DFT results

Formula & Symmetry & System & Theory & Result \\
\hline
rhombohedral CdSnO3 & - & +1.5% uniaxial strain along [11-20], other dimensions held & DFT-PBEsol & softest optical mode frequency at q = 0 (negative if unstable) 99.54 1/cm \\
MgGaAlS3Te & P1, triclinic & - & N12 & directional harmonic mean hole mass ⟨1/m_h*⟩⁻¹ 1.589 mₑ; maximum phonon frequency at Γ (simulation cell) 440.0 1/cm \\
Ba3Ca & P4/mmm, tetragonal & - & DFT (LDA) & volume per atom 49.5 Å3/atom \\
Sn2SiGe2 & Cm & - & DFT (r2SCAN) & volume per atom 26.8 Å3/atom \\
LiTaRuSn & F-43m, cubic & - & PET-MAD-S 1.6+D3(BJ) (machine-learned potential) & G_H 70.54 GPa; Hill Young's modulus E_H 187.6 GPa; second-order elastic constant C11 248.3 GPa; second-order elastic constant C12 151.4 GPa; second-order elastic constant C44 90.76 GPa; Poisson's ratio ν_H in the Hill approximation 0.330 \\
Hf6Al3CN2 & C2/m, monoclinic & - & PET-OMat-S (machine-learned potential) & bulk modulus 138 GPa \\
MgY2Rh2 & Immm, orthorhombic & - & DFT (r2SCAN) & longest Rh–neighbour distance in the first coordination sphere 3.223 Å \\
Ca2Zn2SiGa & P-6m2, hexagonal & - & PET-OMAD-S (machine-learned potential) & softest optical mode frequency at q = 0 (negative if unstable) 37.17 1/cm \\
TiPtSi & P-62m, hexagonal & - & DFT-PBEsol & bulk modulus 205 GPa \\
W2RuPt & I4/mmm, tetragonal & - & r²SCAN+SOC & ΔE_f -0.15 eV per atom \\
Ga2SeTeS & Cc & - & r²SCAN+D4 & calculated bandgap 1.29 eV \\
Hf2MoPd & Fm-3m, cubic & - & PET-OMat-S (machine-learned potential) & softest optical mode frequency at q = 0 (negative if unstable) 137.2 1/cm \\
HfPb2 & P2_1/m, monoclinic & - & PET-OMAD-S (machine-learned potential) & maximum phonon frequency at Γ (simulation cell) 131.0 1/cm \\
Ga3AlSbAs3 & Pmm2, orthorhombic & - & DFT-PBEsol & softest optical mode frequency at q = 0 (negative if unstable) 53.93 1/cm \\
Cd2GeSiSb4 & I-4, tetragonal & - & DFT-PBEsol & bulk modulus 49 GPa \\
GeBi4Te7 & P-3m1, trigonal & - & r²SCAN+rVV10 & volume per atom 33.5 Å3/atom \\